First-principles data

formula & space group & theory & theoretical bandgap [eV] \\
\hline
Ga3AlBN5 & R3m & r²SCAN+SOC & 2.88 \\